{"formula": "monoclinic Ga2BeTe2", "sg": "Cm, No. 8", "xc": "r2SCAN+rVV10", "net magnetization [μB per atom]": 0.0}
{"formula": "CsNiO2", "sg": "P41212", "xc": "HSE", "maximum local magnetic moment [μB]": 1.92, "magnetisation μ0M [T]": 0.00, "energy by which FM order is favored over the best competing order [meV per magnetic atom]": -271.1}